Calculated properties

Q: What does DFT (r2SCAN) give for RuAl (space group Pm-3m) (shear plane (112), shear direction [11-1], remaining stresses zero) (remark: run without spin, though a magnetic state lies lower at the highest stress; past the first instability in r2SCAN)?
A: The true shear stress (at 21% shear strain) is 20.2 GPa, the true shear stress (at 24.5% shear strain) is 21.2 GPa, the true shear stress (at 26.5% shear strain) is 21.4 GPa, the true shear stress (at 28% shear strain) is 21.3 GPa and the true shear stress (at 31.5% shear strain) is 20.4 GPa.

Q: What does DFT (r2SCAN) give for Ir (space group Fm-3m) (shear plane (111), shear direction [1-10], remaining stresses zero)?
A: The true shear stress (at 1.4% shear strain) is 2.99 GPa, the true shear stress (at 3.5% shear strain) is 7.46 GPa, the true shear stress (at 7% shear strain) is 14.3 GPa and the true shear stress (at 10.5% shear strain) is 19.7 GPa.

Q: What does DFT (PBEsol) give for SiO2 (space group P3121) (alpha-quartz form, pure shear stress on (01-11) along [-12-1-3], cell otherwise relaxed) (remark: the indices depend on the axes' setting, which may be turned 180° about c from the usual one)?
A: The true shear stress (at 1.4% shear strain) is 0.43 GPa, the true shear stress (at 3.5% shear strain) is 1.04 GPa, the true shear stress (at 7% shear strain) is 2.01 GPa, the true shear stress (at 10.5% shear strain) is 2.96 GPa, the true shear stress (at 14% shear strain) is 3.95 GPa and the true shear stress (at 17.5% shear strain) is 5.04 GPa.

Task: estimate the DFT (r2SCAN) result for Al (space group Fm-3m) (shear plane (110), shear direction [1-10], remaining stresses zero).
Answer: true shear stress (at 1.4% shear strain) 0.53 GPa, true shear stress (at 3.5% shear strain) 1.34 GPa, true shear stress (at 7% shear strain) 2.67 GPa, true shear stress (at 10.5% shear strain) 3.82 GPa, true shear stress (at 14% shear strain) 4.79 GPa and true shear stress (at 17.5% shear strain) 5.77 GPa

Task: estimate the RPBE result for Pt (space group Fm-3m) (shear plane (001), shear direction [100], remaining stresses zero) (remark: sensitive to the electronic smearing).
Answer: true shear stress (at 1.4% shear strain) 0.71 GPa, true shear stress (at 3.5% shear strain) 1.48 GPa, true shear stress (at 4.4% shear strain) 1.63 GPa, true shear stress (at 5.2% shear strain) 1.68 GPa, true shear stress (at 6.1% shear strain) 1.64 GPa and true shear stress (at 7% shear strain) 1.56 GPa

Task: estimate the DFT (PBEsol) result for GaN (space group P63mc) (wurtzite, (0001)[1-100] shear, all other stress components relaxed).
Answer: true shear stress (at 1.4% shear strain) 1.28 GPa, true shear stress (at 3.5% shear strain) 3.18 GPa, true shear stress (at 7% shear strain) 6.25 GPa, true shear stress (at 10.5% shear strain) 9.13 GPa, true shear stress (at 14% shear strain) 11.7 GPa and true shear stress (at 17.5% shear strain) 14.1 GPa

Q: What does RPBE give for LiTaO3 (space group R3c) (LiNbO3-type crystal, [-1100] shear loading on (0001), cell otherwise free to relax)?
A: The true shear stress (at 1.4% shear strain) is 0.96 GPa, the true shear stress (at 3.5% shear strain) is 2.51 GPa, the true shear stress (at 7% shear strain) is 5.05 GPa, the true shear stress (at 8.8% shear strain) is 6.08 GPa, the true shear stress (at 10.5% shear strain) is 6.88 GPa and the true shear stress (at 11.3% shear strain) is 6.95 GPa.

Q: What does DFT (PBEsol) give for AlN (space group P63mc) (wurtzite structure, in shear on (11-20) along [0001], other stresses relaxed)?
A: The true shear stress (at 1.4% shear strain) is 1.56 GPa, the true shear stress (at 3.5% shear strain) is 3.89 GPa, the true shear stress (at 7% shear strain) is 7.73 GPa, the true shear stress (at 10.5% shear strain) is 11.5 GPa, the true shear stress (at 14% shear strain) is 15.0 GPa and the true shear stress (at 17.5% shear strain) is 18.3 GPa.

Task: estimate the RPBE result for CaF2 (space group Fm-3m) (fluorite phase, (001)[110] shear deformation with the remaining strain components free to relax).
Answer: true shear stress (at 1.4% shear strain) 0.32 GPa, true shear stress (at 3.5% shear strain) 0.79 GPa, true shear stress (at 7% shear strain) 1.53 GPa, true shear stress (at 10.5% shear strain) 2.17 GPa, true shear stress (at 14% shear strain) 2.65 GPa and true shear stress (at 17.5% shear strain) 2.93 GPa

Task: estimate the RPBE result for BN (space group F-43m) (in shear on (111) along [11-2], other stresses relaxed).
Answer: true shear stress (at 21% shear strain) 51.2 GPa, true shear stress (at 24.5% shear strain) 56.0 GPa, true shear stress (at 28% shear strain) 59.9 GPa, true shear stress (at 31.5% shear strain) 62.9 GPa, true shear stress (at 33.2% shear strain) 64.0 GPa and true shear stress (at 34.1% shear strain) 64.5 GPa

Q: What does RPBE give for an ordered alloy with Bi on 1 of 16 Si sites in Si (space group Fd-3m) (neutral Si15Bi cell of symmetry F-43m, in shear on (111) along [11-2], other stresses relaxed)?
A: The true shear stress (at 21% shear strain) is 5.33 GPa, the true shear stress (at 24.5% shear strain) is 5.83 GPa, the true shear stress (at 28% shear strain) is 6.01 GPa, the true shear stress (at 31.5% shear strain) is 6.06 GPa, the true shear stress (at 35% shear strain) is 6.10 GPa and the true shear stress (at 38.5% shear strain) is 6.05 GPa.

Task: estimate the RPBE result for Ta (space group Im-3m) (shear plane (110), shear direction [1-10], remaining stresses zero).
Answer: true shear stress (at 1.4% shear strain) 0.64 GPa, true shear stress (at 3.5% shear strain) 1.66 GPa, true shear stress (at 7% shear strain) 3.29 GPa, true shear stress (at 8.8% shear strain) 3.96 GPa, true shear stress (at 10.5% shear strain) 4.36 GPa and true shear stress (at 12.2% shear strain) 4.22 GPa